First-principles data

r²SCAN+SOC predicts that holes in HfGeO4 [I41/amd] has a highest power factor over relaxation time (300 K) of 24 ×10¹⁰ W/(m K² s), a highest power factor over relaxation time (600 K) of 48 ×10¹⁰ W/(m K² s) and a highest power factor over relaxation time (900 K) of 58 ×10¹⁰ W/(m K² s). r²SCAN predicts that the Sn 3d core level of BaGaSn [P63/mmc] (reference: white tin, in space group 141) has a binding energy from the Fermi level of 484.71 eV, a binding energy shift of -0.19 eV, an initial state part of the shift of -0.32 eV and a screening part of the shift of 0.13 eV.